Calculated properties

alpha-quartz SiO2 (P3221), vacancy of Si next to interstitial H, charge -1, atom: O with 1 Si at 1.56 Å, 1.4 Å from the defect | r2SCAN | Bader charge of O (ground state) -1.53 e | change in the Bader charge of O (from the perfect crystal) 0.09 e
sapphire (alumina), H_i–Mg_Al complex, charge 0, atom: O with 3 Al at 1.81 to 1.93 Å and 1 Mg at 1.87 Å, 1.9 Å from the defect | r2SCAN | Bader charge of O (ground state) -1.65 e | change in the Bader charge of O (from the perfect crystal) 0.02 e